PBEsol predicts that intermetallic Co2PtPd (P4/mmm) (under uniaxial strain of +0.5% in the [001] direction) (remark: doubtful) has a magnetocrystalline anisotropy (positive for an easy axis) of 0.355 meV/atom and a magnetocrystalline anisotropy per volume (positive for an easy axis) of 4.430 MJ/m³. PBEsol predicts that CrFeIr2 (Pmmm) has a magnetocrystalline anisotropy (positive for an easy axis) of -0.270 meV/atom, a magnetocrystalline anisotropy per volume (positive for an easy axis) of -3.404 MJ/m³, an orbital moment of the most magnetic element of 0.085 μB, a Poisson's ratio (Hill average) of 0.246, a longitudinal speed of sound in a polycrystal of 5.621 km/s and a transverse speed of sound in a polycrystal of 3.264 km/s.